the gas-phase dissociative ionization e⁻ + IrMeF → IrMe + F⁺ + 2 e⁻ was studied in r2SCAN-D4//ωB97X-D3(BJ) (remark: not checked against measurements; a ground state's spin is unsure), where its thermochemical threshold energy at 0 K equals 21.74 eV. Within HSE06 on r2SCAN+rVV10 geometries, Yb in place of Al at the 180° domain wall on (10-10) in wurtzite AlN (the zigzag inversion boundary IDB*, charge 0, one defect per 93 Å² of wall, wall moving held flat) (remark: not checked against measurements) is found to have a barrier for the wall to step through the defect (easier direction) of 3.197 eV, a barrier for the wall to step through the defect (harder direction) of 3.320 eV, a highest overall climb for the wall to pass the defect (easier direction) of 3.270 eV, a highest overall climb for the wall to pass the defect (harder direction) of 3.320 eV and a barrier for the same area of wall without the defect of 3.071 eV. Off-center O on the Ir site in Ir [Fm3̄m, no. 225] was studied in DFT (r2SCAN), where its relaxation volume (216-site supercell) equals 0.7 Å³, its distance from the defect atom to the nearest Ir atom equals 1.98 Å, its displacement of the O defect atom from the center of its site equals 1.19 Å and its Bader charge of the O defect atom equals -0.85 e. A Cl atom (bonded to H, and to Rh of the surface) of intact adsorbed HCl on bare Rh(111) (coverage 1.01 per nm²) was studied in r2SCAN on r2SCAN+rVV10 geometries (remark: at best metastable, as a reacted form is lower), where its Bader charge of Cl (ground state) equals -0.30 e, its Bader charge of Cl (with the core hole, counting its charge) equals 0.09 e and its adsorbate's gain of Bader electrons with the core hole (which overstates the charge transfer) equals 0.59. Within ωB97X-D3(BJ), gaseous GePhCl3⁺ (doublet, cation of: trichloro(phenyl)germane) is found to have a Hirshfeld charge on the Ge atom of 0.43 e, a Hirshfeld charge on the phenyl ligand of 0.79 e, a Hirshfeld charge on each Cl atom of -0.08 e, a Hirshfeld spin population on the Ge atom of 0.00, a Hirshfeld spin population on the phenyl ligand of 0.99 and a Hirshfeld spin population on each Cl atom of 0.00. Within r2SCAN+rVV10, the reaction Si-H* + BuSH → Si-SBu* + H2 (BuSH = butanethiol) on β-Si₃N₄(0001) functionalized with Si-H (6.0 nm⁻²) and NH (6.0 nm⁻²) (surface cell area 1.50 nm²) is found to have a Bader charge of the reacting Si atom at the transition state of 3.12 e and a Bader charge of the reacting S atom at the transition state of -0.49 e. Within PBEsol on r2SCAN+rVV10 geometries, an isolated slab with 5 metal-atom layers built from bulk P21/c Hf₀.₅Zr₀.₅O₂ in the (1̄11) orientation (Hf planes alternating with Zr planes, H₂O coverage: 4 per 44 Å² cell on each face) (remark: not checked against measurements) is found to have an energy relative to the bulk monoclinic (P21/c) phase and free H2O at 0 K of -140.9 meV per cation. a 5-atom Ag cluster on the bare, p(2×2)-reconstructed Ge(100) surface with buckled dimers (lowest-energy isomer identified, without surface reaction) was studied in rev-vdW-DF2 (remark: the same calculation in r2SCAN+rVV10 missed its lab check; may include a change of the surface itself), where its binding energy per atom against isolated adatoms (positive if bound) equals 0.44 eV. Within rev-vdW-DF2//r2SCAN+rVV10, an inhibitor layer of CF3COOH (bound by CF3COOH + OH* → C2O2F3* + H2O) on a-SiO₂ with an OH site density of 4.1 sites/nm² (surface cell area 1.45 nm²) (remark: r2SCAN+rVV10 missed its lab check on layers' densities and losses; one patch of a glass that a learned potential made; the slab has a lower form) is found to have a saturation coverage (until sites run out or further molecules gain over 0.5 eV less than the first) of 3.4 molecules per nm². Within CCSD(T)//PBE0-D3(BJ), the gas-phase reaction BMe3 + HF → BMe2F + CH4 is found to have a reaction enthalpy at 298 K of -148.9 kJ/mol. A Kᵢ center in rutile SnO₂ [P4₂/mnm, no. 136] (μi = μi(pure element) for every species) was studied in r2SCAN with HSE06 band edges (remark: a lower state may be missing; not checked against measurements), where its formation energy with Fermi level in mid gap equals 2.92 eV and its most stable charge with Fermi level in mid gap equals 1 e. Within HSE06 on r2SCAN geometries, an O atom (bonded to 4 Zn at 1.93 to 2.10 Å) in amorphous In-Ga-Zn oxide (In:Ga:Zn = 5:1:6) (defect-free, quenched sample 1) (remark: such values missed their lab check; a learned potential made the glass) is found to have a quadrupole coupling C_Q of ¹⁷O of 1.24 MHz. Within B2GP-PLYP-D3(BJ)//ωB97X-D3(BJ), the electron-induced fragmentation of a free Re(OH) molecule into a singly charged rhenium cation, neutral OH and 2 outgoing electrons (remark: not checked against measurements; includes a large, rough spin-orbit shift) is found to have a thermochemical threshold energy at 0 K of 11.39 eV. Within HISS, the V_Ga-V_N associate in hexagonal GaN (M_tot = 1 μ_B at q = +1, M_tot = 0 μ_B at q = 0) (remark: this method missed its lab check) is found to have a transition level above valence band (+1/0) of 1.67 eV and a transition level below conduction band (+1/0) of 2.39 eV. Within ωB97M-V//ωB97X-D3(BJ), gaseous NFBr2 (name: dibromofluoroamine) is found to have a N 2p share of the extra electron's orbital in the much stretched anion of 74 %, a Br 4p share of the extra electron's orbital in the much stretched anion of 14 %, a F 2p share of the extra electron's orbital in the much stretched anion of 10 % and a root-mean-square radius of the extra electron's orbital in the much stretched anion of 1.3 Å. Within DFT (r2SCAN), the B_Si-Ga_Si associate in diamond cubic Si [Fd3̄m, no. 227] (charge 0, C3v symmetry, atom: the defect's B, with 3 Si and 1 Ga as neighbours) (remark: the structure may be metastable in r2SCAN; the ground state's spin is unsure; the structure changed as it relaxed; a nearby empty level may soften the modes too much) is found to have a single-atom (Einstein) wavenumber (stiffest axis, with all other atoms held) of 601 cm-1, a single-atom (Einstein) wavenumber (middle axis, with all other atoms held) of 574 cm-1 and a single-atom (Einstein) wavenumber (softest axis, with all other atoms held) of 373 cm-1.